| Formula | Symmetry | Case | Method | Remark | Result |
|---|---|---|---|---|---|
| OH-terminated m-HfO2(-111) (terminal OH: 2.3 nm⁻², bridging OH: 2.3 nm⁻²) | - | surface O atom (bonded to H and Hf, and to Hf of the adsorbate; level with the adsorbate-free surface's top heavy atom) beside intact adsorbed Hf(NMe2)4, surface coverage 0.76 nm⁻² | r2SCAN ΔSCF on r2SCAN+rVV10 geometries | its lab check passed, but had no case like this; at best metastable, as a reacted form is lower | core-level O 1s binding energy (from the vacuum level of the adsorbate-free surface, calibrated to one measured line) 536.94 eV; core-level O 1s binding-energy shift (relative to the substrate's own line) 1.74 eV; initial-state part of the O 1s shift (relative to the substrate's own line) 0.83 eV; final-state (screening) part of the O 1s shift (relative to the substrate's own line) 0.91 eV |
| c-Ge (Fd-3m) at a substitutional P doping level of 2.0×10²⁰ cm⁻³ (atomic fraction 0.463%) | - | periodic neutral impurities, r2SCAN lattice of the undoped host, spin-orbit coupling neglected, conduction band minimum taken at the L point | r²SCAN | not checked against measurements | energy of the conduction valley at Γ relative to the band edge (undoped host) -0.062 eV; change on doping in the energy of the conduction valley at Γ relative to the band edge -0.031 eV; energy of the conduction valley at 0.81 of the way from Γ to X relative to the band edge (undoped host) 0.346 eV; change on doping in the energy of the conduction valley at 0.81 of the way from Γ to X relative to the band edge 0.003 eV |
| gas-phase ion-pair formation e⁻ + TiCl2(NEtMe) → TiCl(NEtMe)⁺ + Cl⁻ + e⁻ | - | - | PBE0-D3(BJ)//ωB97X-D3(BJ) | not checked against measurements | thermochemical threshold energy at 0 K 7.60 eV |
| h-BN | P63/mmc | Cr on B's site | DD-RSH-CAM | this method missed its lab check | highest stable charge 1 e |
| short-circuited Rh(110)/Hf0.5Zr0.5O2(001)/Rh(110) capacitor with a polar Pca2_1 film | - | 8 cation layers thick, ordered alloy, fcc Rh strained to match the film, abrupt interfaces, single domain, polarization relative to cubic fluorite | r2SCAN+rVV10 | not checked against measurements | out-of-plane electric field in the film (negative if it opposes the polarization) 0.6 MV/cm |
| ligand exchange [Mo(H2O)6]³⁺ + Cl⁻ → [MoCl(H2O)5]²⁺ + H2O in water | - | - | r2SCAN-D4/SMD//B3LYP-D4 with no outer waters | the same calculation in ωB97M-V/SMD missed its lab check; the method's mean absolute error on like measurements is 8.8 log units | log10 of the binding constant at 25 °C 12.9 |
| magnesium aluminum oxide spinel | Fd-3m, No. 227 | interstitial Cl atom (Cl_i) | r2SCAN with HSE06 band edges | a lower state may be missing; not converged with the cell's size; the guest may have taken a host atom's site | zero phonon line (hole capture at charge -1) 3.80 eV; relaxation energy (hole capture at charge -1) 1.52 eV; mean phonon energy (hole capture at charge -1) 61 meV; lower bound on the Huang Rhys factor (hole capture at charge -1) 24.9; classical barrier to nonradiative capture (hole capture at charge -1) 0.85 eV; emission width at 300 K (hole capture at charge -1) 0.79 eV |
| single Ni atom on suspended single-layer GaSe with one V_Se in the top face | - | - | HSE06+rVV10 on r2SCAN+rVV10 geometries | not checked against measurements; a trap on the path costs more to leave; from below, a trap on the path costs more to leave | barrier to pass through the sheet from where it lands (from above) 1.36 eV; barrier to pass through the sheet from where it lands (from below) 0.27 eV |
| amorphous InGaZnO4 | - | In atom (neighbours O at 2.15, 2.16, 2.25, 2.34 and 2.42 Å; H at 1.79 Å; nearest metal Zn at 3.06 Å; 1.79 Å from the defect) at an O vacancy holding one H (charge -1; as H on metal; the missing O was bonded to 1 In, 1 Ga and 1 Zn; nearest metals In at 1.8 Å, Zn at 1.9 Å, Ga at 2.1 Å, In at 2.7 Å and In at 3.5 Å) | LAK on r2SCAN geometries | such values missed their lab check, which had only other elements; a learned potential made the glass; it may ionize in a larger cell; metals trap two of the electrons, and in HSE06 such forms are almost never as stable as charge +1 | quadrupole coupling C_Q of ¹¹⁵In -223 MHz; field-gradient asymmetry η 0.52 |
| cleavage of IrH(PF3)3* into IrH(PF3)2* and PF3* on IrSi(011) terminated by Si (axis convention b < a < c) | - | - | rev-vdW-DF2 | this method missed its lab check | activation barrier from the adsorbed reactant 0.92 eV |
| a-SiC:H (42 at.% H, Si40C44H60) | - | reaction Si-Si + HF → Si-F + H-Si of one molecule with one Si-Si bond, for cleavage of one 2.4 Å bond chosen for its low TS energy, with attack on Si bound to 3 C and 1 Si, the leaving-group Si joined to 3 C and 1 Si at 96°, 101° and 118° to the cleaved bond | r2SCAN on r2SCAN+rVV10 geometries | not checked against measurements; the glass is a bond-switching model | energy of the molecule beside the bond before it reacts (relative to the free gas and the empty glass) -0.28 eV |
| gas-phase reaction YCl3(OH2) → YCl3 + H2O | - | - | PBE0-D3(BJ) | - | Y-O distance to the leaving ligand in the reactant 2.341 Å; total Wiberg-Mayer bond order to the leaving ligand 0.35; relaxed force constant of the bond that breaks 87 N/m; Bader charge on the leaving ligand in the reactant 0.05 e; electronic dissociation energy to unrelaxed fragments 122 kJ/mol |
| cubic yttrium(III) oxide | Ia-3, No. 206 | interstitial Ru atom (Ru_i) | DD-RSH-CAM | - | distance from the Ru atom to its nearest neighbour, O (charge 0) 2.39 Å; distance from the Ru atom to its nearest neighbour, O (charge -2) 2.02 Å |
| scission of surface-bound CCHCHC(O)CHC into surface-bound CHCHC and CCHCO on Ru(10-15) | - | - | optB88-vdW//rev-vdW-DF2 | not checked against measurements | reaction energy (each species adsorbed separately) -0.33 eV |
| amorphous SiO2 with 4.1 OH per nm² | - | reaction O-[C3H9Si]* + Ru(EtCp)(dmpd) → O-Ru(EtCp)* + [C3H9Si]dmpd (Ru(EtCp)(dmpd) = (2,4-dimethylpentadienyl)(ethylcyclopentadienyl)ruthenium) at a full inhibitor layer of (dimethylamino)trimethylsilane (bound by SiMe3(NMe2) + H* → SiC3H9* + C2H7N; 2.8 per nm²), 1.45 nm² cell, gas at 10 Pa | transition-state theory on ωB97M-V//r2SCAN+rVV10 | not checked against measurements; from a constrained structure, not a true saddle; one patch of a glass that a learned potential made; the final products' energy is unknown; the slab has a lower form; with estimated vibrations | log10 of the net rate per site in s⁻¹, ignoring competing reactions (150 °C) -41.9; log10 of the net rate per site in s⁻¹, ignoring competing reactions (250 °C) -34.2; log10 of the net rate per site in s⁻¹, ignoring competing reactions (350 °C) -28.9 |
| amorphous In-Zn oxide (In:Zn = 1:1) | - | O atom (bonded to 1 In and 3 Zn; 3.55 Å from the defect) at interstitial H (charge -1; as a hydroxyl; nearest metals Zn at 2.4 Å, Zn at 2.4 Å, Zn at 2.5 Å, In at 2.7 Å and In at 3.0 Å) | HSE06 on r2SCAN geometries | such values missed their lab check; a learned potential made the glass; it may ionize in a larger cell; metals trap two of the electrons, and in HSE06 such forms are almost never as stable as charge +1 | quadrupole coupling C_Q of ¹⁷O -1.86 MHz |
| the gas-phase ion-pair formation e⁻ + VH → V⁺ + H⁻ + e⁻ | - | - | B2GP-PLYP-D3(BJ)//ωB97X-D3(BJ) | not checked against measurements | thermochemical threshold energy at 0 K 8.45 eV |
| gaseous SnH(OMe) | - | name: hydrido(methoxo)tin | binary-encounter-Bethe (BEB) theory on Hartree-Fock orbitals with an ωB97M-V threshold | not checked against measurements | electron-impact ionization rate coefficient (Maxwellian electrons, kT = 2 eV) 4.1e-16 m³/s; electron-impact ionization rate coefficient (Maxwellian electrons, kT = 3 eV) 2.8e-15 m³/s; electron-impact ionization rate coefficient (Maxwellian electrons, kT = 5 eV) 1.5e-14 m³/s; electron-impact ionization rate coefficient (Maxwellian electrons, kT = 10 eV) 7e-14 m³/s |
| amorphous 5:1:3 indium-gallium-zinc oxide | - | Zn atom (neighbours O at 1.91, 1.98, 2.02 and 2.04 Å; nearest metal Zn at 2.99 Å; 3.75 Å from the defect) at interstitial H (charge +1; as a hydroxyl; nearest metals Zn at 2.4 Å, In at 2.5 Å, In at 2.8 Å, In at 3.0 Å and In at 3.1 Å) | HSE06 on r2SCAN geometries | such values missed their lab check; a learned potential made the glass | quadrupole coupling C_Q of ⁶⁷Zn 37.6 MHz; field-gradient asymmetry η 0.47 |
| Cl/W(110) with 7.1 Cl atoms nm⁻² adsorbed on the originally clean surface | - | removal of one surface atom as W(g), 0.85 nm^2 surface supercell | RPBE//r2SCAN+rVV10 | not checked against measurements; an upper bound | removal energy (at the easiest site found, with any ligands taken from the surface) 8.07 eV |
| the aqueous cleavage of the Si-Ge bond of SiH(GeH3)(OH)-GeH3 (a cluster model of SiGe) by F⁻ | - | 3 further explicit waters, etchant at 1 mol/L, associative path | r2SCAN-D4/SMD//B3LYP-D4 | this method missed its lab check | Gibbs energy of the reactant complex relative to the separated reactants (25 °C) 15.0 kJ/mol; Gibbs energy of the first transition state relative to the separated reactants (Si-F forms, 25 °C) 36.4 kJ/mol; Gibbs energy of the first intermediate relative to the separated reactants (adduct, 25 °C) 24.0 kJ/mol; Gibbs energy of the second transition state relative to the separated reactants (Si-Ge breaks, 25 °C) 34.9 kJ/mol; Gibbs energy of the second intermediate relative to the separated reactants (with the bond broken and a new group on the center, 25 °C) 27.9 kJ/mol; Gibbs energy of the third transition state relative to the separated reactants (H transfer, 25 °C) 25.1 kJ/mol |
| scission of surface-bound SiH2N(CH3)2 into surface-bound N(CH3)2 and SiH2 on Mo(110) | - | - | r2SCAN+rVV10//rev-vdW-DF2 | the same calculation in rev-vdW-DF2 missed its lab check | activation barrier from the adsorbed reactant 0.46 eV |
| a-In-Zn-O (cation ratio In:Zn = 5:1) | - | O atom (bonded to 4 In; 4.00 Å from the defect) at an O vacancy (charge 0; the missing O was bonded to 3 In; nearest metals In at 1.9 Å, In at 2.5 Å, In at 2.5 Å, In at 3.1 Å and In at 3.3 Å) | HSE06 on r2SCAN geometries | such values missed their lab check; a learned potential made the glass; it may ionize in a larger cell | quadrupole coupling C_Q of ¹⁷O 2.77 MHz |
| amorphous 1:4:1 indium-gallium-zinc oxide | - | O atom (bonded to 3 Ga; 2.68 Å from the defect) at interstitial H (charge -1; as H on metal; nearest metals Ga at 1.6 Å, Ga at 1.7 Å, Ga at 2.9 Å, Ga at 3.1 Å and Ga at 3.2 Å) | r²SCAN | not checked against measurements; a learned potential made the glass; usually not the lowest form at this charge; without the cell's charged background, about 0.2 eV higher per unit of positive charge; with the core hole its sign may differ | initial-state O 1s binding-energy shift (relative to its element's mean in the defect-free film) 0.03 eV; initial-state O 1s binding-energy shift (relative to the same atom without the defect) -0.20 eV |
| gaseous SnS2 | - | name: tin disulfide | ωB97M-V without VV10//ωB97X-D3(BJ) | not checked against measurements | mean static electronic polarizability 12.7 Å³ |
| amorphous In-Ga-Zn oxide (In:Ga:Zn = 1:3:6) | - | Zn atom (neighbours O at 1.90, 1.92, 1.94 and 2.02 Å; nearest metal Zn at 3.04 Å; 2.38 Å from the defect) at an O vacancy (charge +1; the missing O was bonded to 1 Ga and 3 Zn; nearest metals Zn at 1.8 Å, Ga at 1.8 Å, Zn at 2.4 Å, Zn at 2.7 Å and Zn at 3.3 Å) | LAK on r2SCAN geometries | not checked against measurements; a learned potential made the glass; the isotropic part lacks core polarization; this form is never the stable one in HSE06 | isotropic ⁶⁷Zn hyperfine coupling -8.5 MHz; principal ⁶⁷Zn hyperfine value (smallest in size) -6.9 MHz; principal ⁶⁷Zn hyperfine value (middle in size) -8.4 MHz; principal ⁶⁷Zn hyperfine value (largest in size) -10.3 MHz |
| elementary step MoOCl3* + * → MoCl3* + O* on Mo3Si(110) with Si termination | - | - | optB88-vdW//rev-vdW-DF2 | this method puts whole depositions too far uphill | reaction energy (each species adsorbed separately) -0.13 eV |
| freestanding (-101)-oriented monoclinic Hf0.5Zr0.5O2 (P21/c) thin film with a thickness of 8 cation layers | - | alternating planes of hafnium and zirconium, uptake of 3 HCl per 35 Å² cell on each face | one-shot HSE06 on r2SCAN+rVV10 orbitals and geometries | not checked against measurements; sensitive to the arrangement of H; the k-mesh can miss a band edge | ionisation energy (mean of both faces) 8.56 eV; electron affinity (mean of both faces) 3.71 eV; calculated band gap (counting any surface states) 4.84 eV |
| pair of neutral Ni and Se atoms in vacuum | - | lowest electronic state found, relative to the separated-atom limit | scalar-relativistic CCSD(T) | not checked against measurements | interaction energy (0.25 Å apart) 9767.0 eV; interaction energy (0.8 Å apart) 284.7 eV; interaction energy (0.9 Å apart) 164.6 eV; interaction energy (1 Å apart) 96.71 eV; interaction energy (1.1 Å apart) 58.24 eV; interaction energy (1.2 Å apart) 34.79 eV |
| clean C54-TiSi2(001) slab | - | C atom (bonded to 3 C, and to Ti of the surface) of intact adsorbed Pt(MeCp)Me3, surface coverage 0.64 nm⁻² | RPBE ΔSCF on r2SCAN+rVV10 geometries | its lab check passed, but had no case like this; the thin slab distorts; the surface is metastable, as it has a lower form; partly dissociated, with a bond stretched by over 18%; at best metastable, as a reacted form is lower | core-level C 1s binding energy (from the Fermi level, calibrated to one measured line) 284.30 eV |
| bare Cu(111) | - | bis(cyclopentadienyl)cobalt adsorbed, 0.88 nm² cell | optB88-vdW//r2SCAN+rVV10 | not checked against measurements | molecular adsorption energy (negative if bound) -1.14 eV |
| Si(100)-p(2×2) (clean, buckled dimers) | - | intact adsorbed SF4, surface coverage 0.85 nm⁻² | r2SCAN on r2SCAN+rVV10 geometries | at best metastable, as a reacted form is lower | shift of the vacuum level by the adsorbate (relative to the adsorbate-free surface) 0.66 eV |